Simulation summary

calcium titanate-type magnesium aluminate, substitutional Hg on the Al site, substitution level 1/12
functional: DFT (LDA)
net spin moment of the cell: 1 μB
largest spin moment on one atom: 0.248 μB

HfZr5C5 in P-1, #2
functional: HISS
density of states within about 0.4 eV of the Fermi level: 0.235 states/eV per atom

columbite titanium dioxide, substitutional Y on the Ti site, substitution level 1/8
functional: DFT-r2SCAN
substitution energy: 1.86 eV

In5GaP6 in P1, #1, substitutional S on the P site (site 2 of 3), substitution level 1/18
functional: DFT-r2SCAN
lattice constant a: 5.843 Å
lattice constant b: 7.125 Å
lattice constant c: 8.302 Å
mean distance from the doped site to its 4 nearest neighbours: 2.609 Å
change in volume per atom: 0.996 %

CaZrIr2 (110) surface in P4/mmm, #123, 6.8 Å thin film
functional: PET-OMAD-S (machine-learned potential)
surface energy: 1.59 J/m²

W7MoN8 in P2, #3, neutral missing W atom (site 3 of 4), supercell size: 32 atoms
functional: DFT-r2SCAN
density of states within about 0.4 eV of the Fermi level: 0.427 states/eV per atom

SrMg2Au in Cmcm, (110) surface, 8.2 Å film
functional: DFT-PBEsol
work function: 3.53 eV

Nb2Sn (001) surface in I4/mmm, #139, 18.1 Å thin film
functional: DFT (LDA)
density of states within about 0.2 eV of the Fermi level: 0.870 states/eV per atom

MnRu2As (110) surface in Fm-3m, #225, 8.4 Å thin film
functional: DFT (LDA)
remark: doubtful: it includes the strain energy of another functional's geometry
surface energy: 1.74 J/m²

SrMgCu2Ga2 (11-20) surface in P-3m1, #164, 4.3 Å thin film
functional: DFT-r2SCAN
work function: 3.74 eV

Sb2SSe2 in R-3m, #166, sheet, 2-layer
functional: r2SCAN+D3(BJ)
ionization potential: 5.33 eV

PdCoNiAuIn6 in Pm, #6
functional: DFT-PBEsol
density of states within about 0.4 eV of the Fermi level: 0.380 states/eV per atom
energy of mixing from PdNi2AuIn6 and PdCo2AuIn6 in the Pm structure: -2.851 meV/atom

TlFeS2 (100) surface in C2/m, #12, 10.1 Å thin film
functional: DFT-PBEsol
remark: not the ground state; doubtful
work function: 4.09 eV

Sn2TeS6 in P-31m, #162, sheet, 1 ML
functional: HSE06+BSE
binding energy of the lowest direct exciton: 0.805 eV
energy of the lowest bright exciton: 1.718 eV

MgZr3C2 in P63/mmc, B substituting for C, 1 in 12
functional: r2SCAN+D3(BJ)
density of states within about 0.4 eV of the Fermi level: 0.535 states/eV per atom

EuZn2Ga2 in P4/nmm, #129
functional: PET-OMat-S (machine-learned potential)
volume: 20.0 Å³ per atom